Calculated properties

At the r2SCAN level, Ru13Sn3 (No. 221) (fixed Fe13Sn3 cell) shows a net spin moment of 0.82 μB/atom.
At the AM05 level, CoCu3 (No. 221) (up-up-down-down spin configuration) shows a net spin moment of 0.00 μB/atom.
According to r2SCAN+rVV10, CoNiSi2 (P21/m) has a net spin moment of 0.12 μB/atom.
According to HSE06, U2NiZnSn2 (No. 187) (biaxially strained by +2% in the (0001) plane) has a net spin moment of 1.03 μB/atom.
According to r2SCAN, LaCoNb2O7Br (No. 123) (biaxially strained by +1.5% in the (001) plane, cell otherwise fixed) has a net spin moment of 0.25 μB/atom.
According to LDA (VWN), Pd2PtNi9 (No. 123) (fixed Fe2PtNi9 cell) has a net spin moment of 0.51 μB/atom.
According to PBEsol+SOC, Fe2MnPt (Fm-3m) has a net spin moment of 2.33 μB/atom.
According to HSE12s, MnGe (P6/mmm) (spins ferromagnetic) has a net spin moment of 2.03 μB/atom. Experiment gives MnGe (B20, P213) a saturation moment per atom of 0.95 μB (in a saturating field, 5 K, approximate; field-induced technical saturation above about 13 T, helimagnet, magnetization curves).
At the r2SCAN level, NiB2O4 (C2/c) (spins up-down-up-down) shows a net spin moment of 0.00 μB/atom.
According to LDA, Mn2Co3NiAu2N (No. 42) (biaxially strained by -2.25% in the (001) plane) has a net spin moment of 1.08 μB/atom.
According to PBEsol, CrGa2 (No. 191) has a net spin moment of 0.92 μB/atom.
According to r2SCAN, NiPt2Cu4 (No. 160) has a net spin moment of 0.18 μB/atom.
At the r2SCAN level, MnFe3Co3 (No. 42) (under uniaxial strain of -1.2% in the [010] direction) shows a net spin moment of 2.44 μB/atom.
At the PBEsol+SOC level, FeAs (I41md) shows a net spin moment of 0.85 μB/atom.
At the PBEsol level, Pt5Ni (P4/mmm) (spins alternating (110) planes) (remark: doubtful) shows a net spin moment of 0.00 μB/atom.
At the PBEsol level, HfTiRhAg3 (P4mm) shows a net spin moment of 0.08 μB/atom.
At the LDA level, KV2Br6 (P-31m) (spins ferromagnetic) shows a net spin moment of 0.56 μB/atom.
According to PBEsol, TiAg (No. 221) has a net spin moment of 0.48 μB/atom.
According to r2SCAN+rVV10, Ca2Ag2MnNi7 (No. 6) has a net spin moment of 0.60 μB/atom.
According to PBEsol+SOC, CsTmS2 (No. 194) has a net spin moment of 0.44 μB/atom.
At the PBEsol level, K2NiCl5 (No. 107) shows a net spin moment of 0.12 μB/atom.
At the PBEsol level, Ru2Rh2Co (No. 160) shows a net spin moment of 0.36 μB/atom.
At the v2-sregTM level, Fe6In2N (No. 225) shows a net spin moment of 1.30 μB/atom.
At the rVV10 level, V2Pt2Se5Te3 (No. 156) (fixed Ta2Pt2Se5Te3 cell) shows a net spin moment of 0.20 μB/atom.